{"formula": "amorphous InGaZnO4 of low density (4.75 g/cm³)", "case": "O atom (bonded to 2 In and 1 Zn; 3.27 Å from the defect) at interstitial H (charge -1; as H on metal; nearest metals In at 1.7 Å, In at 3.0 Å, Ga at 3.2 Å, In at 3.3 Å and Zn at 3.6 Å)", "xc": "HSE06 on r2SCAN geometries", "remark": "such values missed their lab check; a learned potential made the glass; usually not the lowest form at this charge", "oxygen-17 quadrupolar coupling C_Q [MHz]": 6.04}
{"formula": "V_Al–O_N complex at the 180° (21-30) domain wall in wurtzite AlN", "case": "IDB* model, kink interval 2½ cells, step mechanism: kink motion, charge: -2, sites: (0.333, 0.667, 0) and (0.333, 0.667, -0.5) in nonpolar parent cell coordinates, wall area per defect: 82 Å²", "xc": "r2SCAN+rVV10", "remark": "not checked against measurements; the defect partly reverses its neighbours; a well on the path isn't counted; uncorrected for its images' field, which can attract the wall", "overall DW propagation barrier across the defect site (easier direction) [eV]": 1.431, "highest overall energy barrier for domain-wall motion past the defect in the harder direction [eV]": 2.181}
{"formula": "Si(110) surface with H termination", "case": "reaction SnH4(g) + H* → SnH3* + H2(g) (exchange with a surface group; the molecule's Sn atom gives one of its own H atoms to the leaving group, and takes the surface's) at a surface Si atom, periodic surface cell, 1.25 nm²", "xc": "ωB97M-V//r2SCAN+rVV10", "remark": "not checked against measurements", "energy barrier measured from the adsorbed state [eV]": 2.22, "transition-state energy relative to the separated reactants [eV]": 1.99, "reverse barrier from the adsorbed products [eV]": 2.44, "E_a,overall incl. desorption (largest energy increase from any state to a later one) [eV]": 2.22}
{"formula": "single Ru adatom on Ru(0001) with 25% of the surface-layer atoms replaced by Bi", "xc": "transition-state theory on PBEsol", "remark": "not checked against measurements; the search for paths was incomplete; a lower route may have been missed; the clean slab's structure differs between functionals; the added element's arrangement is assumed; the prefactor is assumed, and may be tenfold off", "k_ex per path, adatom ↔ surface atom (T = 25 °C) [s⁻¹]": 0.28, "k_ex per path, adatom ↔ surface atom (T = 100 °C) [s⁻¹]": 120, "k_ex per path, adatom ↔ surface atom (T = 250 °C) [s⁻¹]": 120000, "k_ex per path, adatom ↔ surface atom (T = 400 °C) [s⁻¹]": 5.4e+06}
{"formula": "SnF4 surface with (001) orientation", "case": "reaction SnCl2* + 2 F* → Sn vacancy + SnF2Cl2(g) at a top Sn atom (originally bonded to 6 F), 1.65 nm^2 surface supercell", "xc": "HSE06-D3(BJ)//r2SCAN+rVV10", "remark": "not checked against measurements; a state may be metastable", "E_des(etch product) [eV]": 3.25}
{"formula": "a-SiO2 (4.1 OH/nm²)", "case": "reaction tBuCOOH → O2CtBu* + H* (by O-H scission, opening one of the surface's Si-O bonds; tBuCOOH = pivalic acid), simulation cell cross-section 1.45 nm²", "xc": "r2SCAN+rVV10", "remark": "one patch of a glass that a learned potential made; the slab has a lower form", "Bader partial charge on the reacting Si atom in the transition-state structure [e]": 3.36, "Bader partial charge on the reacting H atom in the transition-state structure [e]": 0.64}
{"formula": "amorphous Al2O3 with 7.2 OH per nm²", "case": "reaction [C4H12NSi]* + Mo(PhEt)2 → [C4H12NSi]Mo(PhEt)* + PhEt (Mo(PhEt)2 = bis(ethylbenzene)molybdenum) at a full inhibitor layer of bis(dimethylamino)dimethylsilane (bound by SiMe2(NMe2)2 + H* → SiC4H12N* + C2H7N; 1.8 per nm²), 1.11 nm² cell, gas at 10 Pa", "xc": "transition-state theory on optB88-vdW//r2SCAN+rVV10", "remark": "not checked against measurements; crowded by its periodic images; from a constrained structure, not a true saddle; one patch of a glass that a learned potential made; the slab has a lower form; with estimated vibrations", "log10 of the net turnover frequency in s⁻¹ at 150 °C, neglecting competing reactions": -20.2, "log10 of the net turnover frequency in s⁻¹ at 250 °C, neglecting competing reactions": -16.1, "log10 of the net turnover frequency in s⁻¹ at 350 °C, neglecting competing reactions": -13.3}
{"formula": "slab model of the orthorhombic Pca21 HfO2 (011) surface (free-standing, 8 cation layers)", "case": "c is the polar axis, 3 O exchanged for 2 N, 1× per 37 Å² on each surface", "xc": "HSE06 on r2SCAN+rVV10 geometries", "remark": "not checked against measurements", "E(parent bulk) − E(monoclinic P21/c bulk) [meV per cation]": 72.4, "vacuum level difference between the polar faces (positive minus negative) [eV]": -1.25}
{"formula": "gaseous Zr(SiCl3)Cl2", "case": "name: dichloro(trichlorosilyl)zirconium", "xc": "ωB97M-V//ωB97X-D3(BJ)", "remark": "not checked against measurements", "adiabatic electron affinity EA_ad (anion undergoes rearrangement) [eV]": 3.64}
{"formula": "amorphous In2O3 (a-In2O3)", "case": "In atom (bonded to 6 O; 3.72 Å from the defect) at an O vacancy holding one H (charge +1; as H on metal; the missing O was bonded to 4 In; nearest metals In at 1.9 Å, In at 2.2 Å, In at 2.3 Å, In at 2.5 Å and In at 3.7 Å)", "xc": "HSE06 on r2SCAN geometries", "remark": "such values missed their lab check, which had only other elements; a learned potential made the glass", "¹¹⁵In quadrupolar coupling constant C_Q [MHz]": -138}
{"formula": "tetragonal STO", "case": "strontium vacancy (V_Sr), charge -1, spin 1/2, about C1 symmetry, nucleus: Ti with 6 O at 1.85 to 2.08 Å, 2.08 Å from the atom with the most spin, mean of 2 alike", "xc": "r2SCAN on HSE06 geometries", "remark": "this charge is never the stable one; some of the distortion may be the host's own", "e²qQ/h of ⁴⁷Ti [MHz]": 8.33, "spin density integrated over the atom's Voronoi cell [electrons]": -0.025}
{"formula": "β-silicon nitride", "case": "carbon at an interstitial site (C_i), N↑ − N↓ equivalent to 0 μB at q = +4 and 1 μB at q = +3", "xc": "HISS", "remark": "an unsure charge correction", "total mass-weighted distortion ΔQ (+4/+3) [amu^½ Å]": 1.38, "maximum atomic displacement between charge states +4 and +3 [angstrom]": 0.24}
{"formula": "bixbyite yttria", "case": "oxygen-oxygen pair (O_i–O_i), charge 0, atom: O with 1 O at 1.47 Å and 3 Y at 2.22 to 2.42 Å, part of the defect", "xc": "PBEsol ΔSCF on r2SCAN geometries", "remark": "such values missed their lab check", "change in oxygen 1s binding energy from its perfect-crystal value [eV]": 2.76}
{"formula": "product complex of the gas-phase protolysis Rh(CH2CHCH2)3 + (CH3)3CNH2 → Rh((CH3)3CNH)(CH2CHCH2)2 + CH3CHCH2", "case": "singlet state", "xc": "ωB97X-D3(BJ)", "S − ΣS(free reactants) at 298 K, 1 bar [J/(mol K)]": -194.0, "Hirshfeld charge of the first reactant fragment [e]": 0.25}
{"formula": "gaseous BBr3(OH2)", "xc": "PBE0-D3(BJ)", "electric dipole moment [D]": 4.39, "energy of the highest-lying occupied molecular orbital [eV]": -7.67, "calculated energy difference between the LUMO and the HOMO [eV]": 6.51, "zero-point vibrational correction [kJ mol⁻¹]": 83.8, "standard entropy S° at 298 K [J/(mol K)]": 381, "harmonic IR peak position of the most intense band [cm⁻¹]": 823}
{"formula": "neutral Kr atom interacting with a neutral Ru atom in vacuum", "case": "putative electronic ground state", "xc": "scalar-relativistic r2SCAN", "E(next) − E(lowest) for the electron configurations found at R = 1.5 Å [eV]": 0.31, "E(next) − E(lowest) for the electron configurations found at R = 1.6 Å [eV]": 0.04, "E(next) − E(lowest) for the electron configurations found at R = 1.8 Å [eV]": 0.08, "E(next) − E(lowest) for the electron configurations found at R = 2 Å [eV]": 0.09, "E(next) − E(lowest) for the electron configurations found at R = 2.2 Å [eV]": 0.06, "E(next) − E(lowest) for the electron configurations found at R = 2.4 Å [eV]": 0.12}